* CoNiGeSi(010) surface in Pmn21, No. 31, 5.3 Å film: PBE average nearest-neighbour interatomic distance 2.349 Å, film thickness measured between the outermost atomic centers 4.615 Å, separation of the closest pair of atoms 2.312 Å